DFT results

## cubic PtAl2 (platinum dialuminide) [Fm-3m], shear displacement by [100] across the (001) plane, interplanar spacing 1.48 Å at the slip plane
r²SCAN results
remark: not checked against measurements
unstable stacking-fault energy, relaxed only along the normal: 1301 mJ/m²
position of the unstable stacking fault as a fraction of the slip vector (normal relaxation only): 0.29
peak restoring shear stress from the GSFE curve, normal-only relaxation: 13.23 GPa